DFT results

The etch step (*O)(*Si)(*SiCl)SiCl + HCl(g) → (*Si)(*SiCl)SiCl2···*OH (HCl adding across the Si-O back bond; O inserted in one of its back bonds) on chlorine-passivated Si(100)-2×1 surface with one chlorine atom on each dimer atom (periodic slab with a lateral area of 1.18 nm²) was studied in HSE06-D3(BJ)//r2SCAN+rVV10 (remark: its k-points omit Γ, so the gap may be too wide), where its theoretical HOMO–LUMO gap of the thin slab before the step, including surface states equals 2.16 eV, its slab HOMO energy vs. vacuum before the reaction step equals -6.61 eV, its vacuum-referenced lowest unoccupied eigenvalue of the slab prior to the step equals -4.45 eV, its theoretical electronic band gap of the thin slab in the transition structure, with surface states included equals 2.11 eV and its theoretical electronic band gap of the product-adsorbed thin slab, with surface states included equals 2.06 eV.